Calculated properties

* amorphous InGaZnO4 of low density (5.53 g/cm³), Zn atom (neighbours O at 1.94 and 1.97 Å; H at 1.64 Å; nearest metal Zn at 2.45 Å; 1.45 Å from the defect) at an O vacancy holding one H (charge 0; as H on metal; the missing O was bonded to 1 In and 2 Zn; nearest metals Zn at 1.5 Å, Zn at 2.2 Å, In at 2.3 Å, Ga at 3.0 Å and Zn at 3.4 Å): HSE06 on r2SCAN geometries (remark: a learned potential made the glass; it may ionize in a larger cell; this form is never the stable one in HSE06) s contribution to the local spin moment in the PAW sphere 0.036 electrons, p-orbital spin population in the atom's PAW sphere 0.061 electrons, local d spin magnetization in the PAW sphere 0.017 electrons
* C [Fd3̄m, #227], substitutional Be impurity neighboring a substitutional Mg impurity, charge -1, spin 1/2, about Cs symmetry, nucleus: C with 4 C at 1.53 to 1.55 Å, 2.38 Å from the atom with the most spin, mean of 2 alike: r2SCAN on HSE06 geometries Voronoi spin population of the atom 0.035 electrons
* Ga- and V-codoped o-HfO₂ (Pca2₁), Ga at 9.38% and V at 9.38% of the cation sublattice, σ = 0, Hf₂₆Ga₃V₃O₆₄ SQS (one configuration), monodomain, direction 1 = longest axis, direction 3 = +P defined from the fluorite structure: r2SCAN+rVV10 (remark: not checked against measurements) stiffness matrix element C44 77 GPa, stiffness matrix element C55 46 GPa, stiffness matrix element C66 88 GPa
* the reaction Pt(acac)2(g) + 6 HCOOH(g) → Pt(s) + 16 CO(g) + 13 H2(g), acac: acetylacetonate: ωB97M-V with measured sublimation enthalpies (remark: this method missed its lab check) ΔH(298 K) of reaction 12.12 eV
* one Mg atom filling a single Si vacancy 5.0 Å beneath the Ni/Si-terminated (010) facet of NiSi, indexed with b < a < c: r2SCAN+rVV10 on rescaled rev-vdW-DF2 geometries (remark: the same calculation in rev-vdW-DF2 missed its lab check on pure metals) ΔE_sub (Mg from Mg(s), Si to Si(s)) 0.83 eV
* the aqueous cleavage of the Si-H bond of Si(SiH3)3-H (a cluster model of silicon) by water, no further explicit waters, etchant at 1 mol/L, direct path with no adduct: r2SCAN-D4/SMD//B3LYP-D4 (remark: this method missed its lab check; the change with temperature is unreliable) log10 of the pseudo-first-order Eyring rate constant per bond in s⁻¹ at 80 °C in pure water -14.1, log10 of the pseudo-first-order Eyring rate constant per bond in s⁻¹ at 160 °C in pure water -9.9
* bare Mo(110), band of the Ti-Cl stretch of Cl bonded to Mo and Ti (one mode per cell) at the reacting site after the step TiCl3* → TiCl2* + Cl* (earlier: TiCl4 dissociates at its bond to Cl), 1.1 nm² cell: r2SCAN+rVV10 (remark: the product may have lower forms) avg. bond length (stretching bonds) 2.318 angstrom, axial component of the bond's Cartesian interatomic force constant 7.8 eV/Å², fraction of the band's vibrational character from the assigned motion 67 %
* SiH₃CH₃(ads) → SiH₂CH₃(ads) + H(ads) on Ni-terminated δ-Ni₂Si(100) (axes b < a < c), Si-precovered at 13.4 nm⁻², supercell area of 1.05 nm²: rev-vdW-DF2 (remark: this method missed its lab check on clean surfaces' barriers; the surface itself rearranges) forward activation barrier from the adsorbed reactant 0.59 eV, reverse activation energy relative to the separately adsorbed products 1.87 eV, apparent activation barrier, referenced to the gas-phase reactant 0.20 eV
* F interstitial in amorphous In-Ga-Zn-O (In:Ga:Zn = 1:1:4), site where it relaxes to a fluoride ion in the -1 charge state, d(F–Zn) = 2.12 Å, d(F–In) = 2.20, 2.45 Å, EF = EC, μ_F = ½E(F₂): DD-PBE0 (remark: a learned potential made the glass; not checked against measurements; one site in one model) formation energy in charge state -1 -4.00 eV
* gaseous 1,3-C4H6, name: 1,3-butadiene: G0W0@ωB97X-D3(BJ)//ωB97X-D3(BJ) EB of occupied level 1 (numbered from the HOMO, degenerate levels grouped) 9.2 eV, EB of occupied level 2 (numbered from the HOMO, degenerate levels grouped) 11.8 eV, EB of occupied level 3 (numbered from the HOMO, degenerate levels grouped) 12.6 eV, EB of occupied level 4 (numbered from the HOMO, degenerate levels grouped) 13.9 eV, EB of occupied level 5 (numbered from the HOMO, degenerate levels grouped) 14.0 eV, EB of occupied level 6 (numbered from the HOMO, degenerate levels grouped) 16.0 eV
* 4H-SiC [P6₃mc, #186], C-on-Si antisite defect neighboring Cl on the C site, on a hexagonal C lattice site and a quasi-cubic Si lattice site, total spin moment 0 μB in the +1 charge state and 1 μB in the 0 charge state: DD-r2SCAN (remark: from an extrapolated curve; such barriers missed their lab check, and real ones can be far lower) classical thermal barrier for electron capture from the 1D configuration-coordinate model, starting charge state +1 0.01 eV
* Ga-Zn-O in the amorphous phase (Ga:Zn at. ratio 5:1), O atom (bonded to 3 Ga; 2.78 Å from the defect) at an O vacancy holding one H (charge -1; as H on metal; the missing O was bonded to 3 Ga; nearest metals Ga at 1.5 Å, Ga at 1.5 Å, Ga at 1.8 Å, Ga at 3.3 Å and Ga at 3.5 Å): r2SCAN meta-GGA (remark: such values missed their lab check; a learned potential made the glass; metals trap two of the electrons) C_Q(¹⁷O) 4.68 MHz, η (EFG) 0.04
* freestanding polar orthorhombic (Pmn2_1) HfO₂ (011) slab with 5 cation layers, indexed with a = 3.4 Å, b = 5.1 Å, c = 3.8 Å, 2 × (O → NH) per 43 Å² on each surface: r2SCAN+rVV10 (remark: not checked against measurements; includes the effect of the field from its faces' net charge; it may have no barrier to the lower form; only metastable) excess normal force per unit width per face along the 6.81 Å cell edge (positive in tension) -5.22 N/m, excess in-plane normal force per unit width per face perpendicular to the 6.81 Å cell edge (positive in tension) 3.21 N/m, absolute excess shear stress per surface along the 6.81 Å lattice vector 2.08 N/m
* AlN(101̄0) with one NH₂ on each surface Al atom and one H on each surface N atom, surface N atom (bonded to 3 Al, and to Mg of the adsorbate; 1.7 Å below the adsorbate-free surface's top heavy atom) beside the adsorbed product of the step N-H* + MgCp2 → N-Mg(C5H5)* + CpH, adsorbed at a surface density of 1.08 × 10¹⁴ per cm²: PBEsol ΔSCF on r2SCAN+rVV10 geometries (remark: its lab check passed, but had no case like this; the product may have lower forms) N 1s binding energy (referenced to the vacuum level of the adsorbate-free surface, calibrated to one measured line) 400.63 eV, EB(N 1s) − EB(substrate N 1s) -0.31 eV
* IrO2 [P42/mnm], Li migration by the vacancy mechanism, on Ir's site, paired with a vacancy of Ir: r2SCAN meta-GGA (remark: this method missed its lab check; a structure wasn't relaxed in its final electronic state) Ea for diffusion at constant cv 4.26 eV
* the reaction Mo(C6H6)2* → Mo(cyclo[CCHCHCHCHCH])(C6H6)* + H* on Si-terminated Mo3Si(110): harmonic transition-state theory on optB88-vdW//rev-vdW-DF2 (remark: the same calculation in rev-vdW-DF2 missed its lab check on barriers; the barrier may be too low, as DFT didn't follow the whole path) log10 of the reactive sticking coefficient at 300 °C -0.6